When the etch step (*Ge)2(*GeF)SiF + H(g) → (*Ge)2SiHF + *GeF• (H• breaking the Si-Ge dimer bond, from the Si side) on Si0.5Ge0.5(100)-(2×1), with one F on each dimer atom (at a site where one Si atom starts bonded to F at 1.59, Ge at 2.38, Ge at 2.39, Ge at 2.46 Å, 1.22 nm² cell) is calculated with r²SCAN+rVV10 (remark: one random arrangement of the alloy), the length of the new Si-H bond in the product is 1.48 Å.

When the etch step (*Si)SiF3 + HF(g) → *SiH + SiF4(g) (HF breaking the last Si-Si back bond; once the site has reacted with 2 F2) on silicon (100)-(2×1) with a single fluorine on each dimer atom (1.18 nm² cell) is calculated with r²SCAN+rVV10, the length of the new Si-H bond in the product is 1.48 Å.